We ran r²SCAN on an O atom (bonded to 1 In, 1 Ga and 1 Zn; 3.09 Å from the defect) at an O vacancy holding one H (charge +1; as H on metal; the missing O was bonded to 2 In, 1 Ga and 1 Zn; nearest metals Ga at 1.8 Å, Zn at 2.0 Å, In at 2.5 Å, In at 3.1 Å and In at 3.7 Å) in low-density amorphous InGaZnO4 (5.24 g/cm³) (remark: not checked against measurements; a learned potential made the glass; without the cell's charged background, about 0.2 eV higher per unit of positive charge; with the core hole its sign may differ) and found that its initial-state O 1s core-level shift (CLS) from the mean O binding energy in the defect-free film is 0.11 eV and its initial-state O 1s core-level binding energy shift relative to the same atom in the defect-free structure is -0.15 eV. We ran r²SCAN on an O atom (bonded to 3 Ga; 3.57 Å from the defect) at an O vacancy (charge +2; the missing O was bonded to 3 Ga; nearest metals Ga at 2.3 Å, Ga at 2.4 Å, Ga at 2.7 Å, Ga at 3.0 Å and Ga at 3.3 Å) in amorphous Ga2O3 (remark: not checked against measurements; a learned potential made the glass; without the cell's charged background, about 0.2 eV higher per unit of positive charge; with the core hole its sign may differ) and found that its initial-state O 1s core-level shift (CLS) from the mean O binding energy in the defect-free film is 0.98 eV and its initial-state O 1s core-level binding energy shift relative to the same atom in the defect-free structure is 0.13 eV.